Computed values

Crystal, Symmetry, Case, Functional, Remark, Result
Ru, P63/mmc, "Ti-O pair (Ti on Ru's site and interstitial O), 96-site supercell", PBEsol on rescaled r2SCAN geometries, not checked against measurements, binding energy of the lowest-energy configuration found (positive = attractive) 1.050 eV
sapphire (alumina), -, "vanadium incorporated on the aluminum sublattice, charge -1, spin 3/2, about C3 symmetry, nucleus: O with 3 Al at 1.80 to 1.92 Å and 1 V at 2.03 Å, 2.03 Å from the atom with the most spin, mean of 3 alike", HSE06, -, ¹⁷O A-tensor eigenvalue of smallest magnitude 0.61 MHz; intermediate-magnitude principal value of the ¹⁷O hyperfine tensor 1.50 MHz; principal component of A(¹⁷O) with the largest absolute value 3.59 MHz; core-polarization contribution to the ¹⁷O isotropic hyperfine coupling constant 0.58 MHz
β-Si3N4(0001) surface terminated with 6.0 NH2 and 6.0 NH per nm², -, "band of the antisymmetric deformation of CH3 bonded to O (4 modes per cell) at the reacting site after the step N-H* + SiPh(OMe)3 → N-SiPh(OMe)2* + MeOH, slab model with a cell area of 1.5 nm²", PBEsol, not checked against measurements; the product may have lower forms, IR intensity per cell from the dynamic dipole normal to the surface 6.2 km/mol
MoSi2, I4/mmm, "Cl trapped at a vacancy of Mo, Cl next to 5 Si, including the vacancy's formation, Cl taken from HCl with release of H2, removed Mo referred to the pure element", r2SCAN, not checked against measurements; vacancy energies converge slowly with the cell's size in this crystal, solution energy without ZPE correction 7.41 eV; heat of solution with zero-point correction 7.41 eV